First-principles data

- rhombohedral SnPd12Cu3S7 [R3m], (10-11) face: r2SCAN r2SCAN molecular adsorption energy of H2 -0.34 eV